DFT results

La3MoO7 (space group No. 19), (0 1 0) surface plane, outermost layer 2 O (out of 3 O), subsurface half a plane of La2Mo2, O (out of 3 O), O, La4O6, O, 3 O and La2Mo2, from the bulk band edges
functional: r2SCAN+U
electron affinity (EA): 2.7 eV

ZnBeSe2 (space group Cm), (11-3) surface, ending in ZnBeSe over Se, from the bulk band edges
functional: DFT-HSE06
electron affinity (EA): 2.7 eV

MgO2Zn (space group No. 33), (0 1 0) surface plane, outermost layer MgO2Zn, subsurface MgO2Zn, pattern: 1 of 2 that end so, from the bulk band edges
functional: DFT-r2SCAN
electron affinity (EA): 3.4 eV

Rh5Sb5Ta4 (space group No. 82), (3 1 2) surface plane, outermost layer RhSb, subsurface Ta4Rh3Sb4, from the bulk band edges
functional: DFT-r2SCAN
electron affinity (EA): 3.6 eV